First-principles data

Task: estimate the ωB97M-V/C-PCM//B3LYP-D4 result for the reaction HF + SiF3(SnH3) → SiF4 + SnH4 in aqueous solution (non-ionized species at 1 mol·L⁻¹ in pure water, solvent not modeled explicitly) (remark: checked against only a few measurements).
Answer: Gibbs free energy of reaction at 25 °C -114.9 kJ/mol

Task: estimate the ωB97M-V/C-PCM//B3LYP-D4 result for the reaction CH3C(O)OOH + GeHF2(GeH3) → CH3COOH + GeHF2(OGeH3) in aqueous solution (non-ionized species at 1 mol·L⁻¹ in pure water, solvent not modeled explicitly) (remark: checked against only a few measurements).
Answer: Gibbs free energy of reaction at 25 °C -368.7 kJ/mol

Q: What does ωB97M-V/SMD//B3LYP-D4 give for the reaction HF + Si(OH)2(OSiH3)2 → H2O + SiF(OH)(OSiH3)2 in aqueous solution (non-ionized species at 1 mol·L⁻¹ in pure water, solvent not modeled explicitly) (remark: checked against only a few measurements; the continuum hydrates HF too weakly)?
A: The Gibbs free energy of reaction at 25 °C is -30.9 kJ/mol and the electronic energy change of the reaction is -40.3 kJ/mol.

Task: estimate the LC-ωPBE-D3(BJ)/SMD//B3LYP-D4 result for the reaction H2O2 + Ti(OH)3(NH2) → NH3 + Ti(OH)3(OOH) in aqueous solution (non-ionized species at 1 mol·L⁻¹ in pure water, solvent not modeled explicitly) (remark: checked against only a few measurements).
Answer: Gibbs free energy of reaction at 25 °C -6.2 kJ/mol